LAK ΔSCF on r2SCAN geometries predicts that an In atom (with a share of the trapped electrons; neighbours O at 2.21, 2.26, 2.39, 2.40 and 2.40 Å; nearest metal Ga at 3.07 Å; 1.78 Å from the defect) at an O vacancy (charge 0; the missing O was bonded to 3 In and 1 Zn; nearest metals Zn at 1.7 Å, In at 1.8 Å, In at 2.6 Å, In at 3.1 Å and In at 3.3 Å) in a-InGaZnO4 (cooling rate 3 K/ps) (remark: not checked against measurements; a learned potential made the glass) has a core-level In 3d binding-energy shift (relative to its element's mean in the defect-free film) of -0.61 eV.
LAK ΔSCF on r2SCAN geometries predicts that an In atom (with a share of the trapped electrons; neighbours O at 2.13, 2.14, 2.18 and 2.22 Å; nearest metal In at 3.24 Å; 1.91 Å from the defect) at an O vacancy (charge 0; the missing O was bonded to 3 In; nearest metals In at 1.9 Å, In at 1.9 Å, In at 2.0 Å, Ga at 3.5 Å and In at 3.8 Å) in amorphous indium gallium zinc oxide with an atomic ratio of In:Ga:Zn = 3:1:1 (remark: not checked against measurements; a learned potential made the glass) has a core-level In 3d binding-energy shift (relative to its element's mean in the defect-free film) of 0.07 eV.